Simulation summary

DFT (r2SCAN) run on La2CuZn (Fm-3m) finished: volume per atom = 25.4 Å3/atom
DFT (r2SCAN) run on Hf2Cr2C3 (C2/m) finished: magnitude of the spin contribution to the chromium magnetic moment in the presence of SOC = 1.24 Bohr magnetons